DFT results

Task: estimate the r2SCAN+rVV10 result for BaAu2SnSe3S (P1) (at 300 K).
Answer: median group velocity of heat-carrying phonons along the direction of lowest thermal conductivity 0.80 km/s and median τ of heat-carrying phonons along the direction of lowest κ 11 ps

Q: What does r2SCAN+rVV10 give for 1T-Gd<sub>2</sub>CCl<sub>2</sub> (at 600 kelvin)?
A: The median group speed of heat-carrying modes in the direction of best heat conduction is 2.0 km/s and the κ-weighted median phonon lifetime for transport along the most conductive direction is 5.5 ps.

Q: What does r2SCAN+rVV10 give for orthorhombic RbPSeS<sub>2</sub> (Immm) (at 300 kelvin)?
A: The median group speed of heat-carrying modes in the direction of best heat conduction is 1.9 km/s and the κ-weighted median phonon lifetime for transport along the most conductive direction is 2.6 ps.

Task: estimate the r2SCAN+rVV10 result for Sn5O6 (P21/c) (at 300 K).
Answer: median group speed of heat-carrying modes in the direction of best heat conduction 1.6 km/s and κ-weighted median phonon lifetime for transport along the most conductive direction 18 ps

Task: estimate the r2SCAN meta-GGA result for rhombohedral SrPd<sub>4</sub>O<sub>8</sub> (R-3m) (at 600 kelvin).
Answer: median group velocity of heat-carrying phonons along the direction of lowest thermal conductivity 1.8 km/s and median τ of heat-carrying phonons along the direction of lowest κ 9.1 ps

Q: What does r2SCAN meta-GGA give for monoclinic Na<sub>2</sub>Cu<sub>2</sub>TeO<sub>6</sub> (C2/m) (at 600 kelvin)?
A: The median group speed of heat-carrying modes in the direction of best heat conduction is 2.9 km/s and the κ-weighted median phonon lifetime for transport along the most conductive direction is 2.9 ps.

Q: What does r2SCAN+rVV10 give for AlGeS (R-3m) (at 300 K)?
A: The median group velocity of heat-carrying phonons along the direction of lowest thermal conductivity is 1.7 km/s and the median τ of heat-carrying phonons along the direction of lowest κ is 160 ps.

Task: estimate the r2SCAN meta-GGA result for Ga2SeS2 (Imm2) (at 600 K).
Answer: median group speed of heat-carrying modes in the direction of best heat conduction 1.9 km/s and κ-weighted median phonon lifetime for transport along the most conductive direction 6.9 ps

Q: What does r2SCAN meta-GGA give for monoclinic Ge(SeO<sub>3</sub>)<sub>2</sub> (P2<sub>1</sub>/c) (at 300 kelvin)?
A: The median group speed of heat-carrying modes in the direction of best heat conduction is 2.4 km/s and the κ-weighted median phonon lifetime for transport along the most conductive direction is 16 ps.

Task: estimate the r2SCAN+rVV10 result for orthorhombic Nb<sub>4</sub>SiTe<sub>4</sub> (Pbam) (at 300 kelvin).
Answer: median group velocity of heat-carrying phonons along the direction of lowest thermal conductivity 1.1 km/s and median τ of heat-carrying phonons along the direction of lowest κ 170 ps

Q: What does r2SCAN meta-GGA give for monoclinic RbNb<sub>2</sub>PS<sub>10</sub> (Pc) (at 300 kelvin)?
A: The median group velocity of heat-carrying phonons along the direction of lowest thermal conductivity is 1.1 km/s and the median τ of heat-carrying phonons along the direction of lowest κ is 9.9 ps.

Q: What does r2SCAN meta-GGA give for tetragonal La<sub>2</sub>Pd<sub>2</sub>AsPO<sub>2</sub> (P4mm) (at 300 kelvin)?
A: The median group speed of heat-carrying modes in the direction of best heat conduction is 1.7 km/s and the κ-weighted median phonon lifetime for transport along the most conductive direction is 6.7 ps.

Q: What does r2SCAN+rVV10 give for triclinic As<sub>2</sub>Se<sub>3</sub> (P-1) (at 300 kelvin)?
A: The median group speed of heat-carrying modes in the direction of best heat conduction is 1.0 km/s and the κ-weighted median phonon lifetime for transport along the most conductive direction is 7.0 ps.

Task: estimate the r2SCAN+U result for Cs2CoO3 (Cmce) (at 300 K).
Answer: median group velocity of heat-carrying phonons along the direction of lowest thermal conductivity 1.2 km/s and median τ of heat-carrying phonons along the direction of lowest κ 14 ps

Task: estimate the r2SCAN+rVV10 result for Gd2Cl3 (C2/m) (at 300 K).
Answer: median group speed of heat-carrying modes in the direction of best heat conduction 1.4 km/s and κ-weighted median phonon lifetime for transport along the most conductive direction 15 ps

Task: estimate the r2SCAN meta-GGA result for monoclinic Mg<sub>2</sub>NbN<sub>3</sub> (C2/c) (at 300 kelvin).
Answer: median group speed of heat-carrying modes in the direction of best heat conduction 4.0 km/s and κ-weighted median phonon lifetime for transport along the most conductive direction 24 ps